Simulation summary

Task: estimate the r2SCAN+rVV10 result for PtS₂Se₄Ta₂ (space group C2/m, monoclinic).
Answer: n(Pt 5d) per atom summed over filled states 8.7, occupied Pt 5d band center relative to the Fermi level -3.39 eV, n(Ta 5d) per atom summed over filled states 3.7, n(Se 4p) per atom summed over filled states 4.3, occupied Se 4p band center relative to the Fermi level -3.53 eV and n(S 3p) per atom summed over filled states 4.5

Task: estimate the r2SCAN+U result for Cs₂MnO₄ (space group Cc, monoclinic).
Answer: minimum manganese–oxygen bond distance d_min 1.64 Å and minimum cesium–oxygen bond distance d_min 2.95 Å

Q: What does r2SCAN give for CCaMo₂Si₂ (space group P4/mmm, tetragonal)?
A: The average Bader volume of Ca is 13.0 Å^3, the average Bader volume of Mo is 15.5 Å^3, the average Bader volume of Si is 19.8 Å^3 and the average Bader volume of C is 11.7 Å^3.

Task: estimate the r2SCAN result for La2Cu4ZnGe3 (space group P-4m2).
Answer: minimum copper–germanium bond distance d_min 2.43 Å, minimum copper–zinc bond distance d_min 2.47 Å and minimum lanthanum–germanium bond distance d_min 3.20 Å

Task: estimate the r2SCAN result for CeIr₂P₂ (space group P4/nmm, tetragonal).
Answer: stiffness matrix element C11 288 GPa, stiffness matrix element C12 133 GPa, stiffness matrix element C13 133 GPa, stiffness matrix element C33 332 GPa, stiffness matrix element C44 97.6 GPa and stiffness matrix element C66 106 GPa

Q: What does r2SCAN+rVV10 give for C₁₃H₁₀CdFNO₅ (space group P1̄, triclinic)?
A: The stiffness matrix element C24 is -2.4 GPa, the stiffness matrix element C25 is -2.3 GPa, the stiffness matrix element C26 is 1.7 GPa, the stiffness matrix element C34 is -3.1 GPa, the stiffness matrix element C35 is -2.0 GPa and the stiffness matrix element C36 is 0.9 GPa.

Task: estimate the r2SCAN+rVV10 result for Bi₂Cl₉Cs₂K (space group P321, trigonal).
Answer: density of states effective mass for electrons 1.4 m_e, CB effective density of states at 300 K 4.2e+19 cm⁻³, spacing of the two lowest CBs 0.00 eV, valence-band hole effective mass 1.6 m_e, hole density-of-states effective mass 3.1 m_e and Nv at 300 K 1.4e+20 cm⁻³

Q: What does r2SCAN+rVV10 give for elpasolite Cl₆Cs₂NaYb?
A: The largest spin magnetic moment in an atom-centered sphere is 0.89 μ_B.